Calculated properties

Calculations on Si3Sn2 (Cm) with vdW-DF2 (remark: doubtful) yield a DOS within ~0.2 eV of EF of 0.065 states/eV per atom.
With r²SCAN, we obtain for Ga5RuSc (P4/mmm) a DOS within ~0.2 eV of EF of 0.334 states/eV per atom.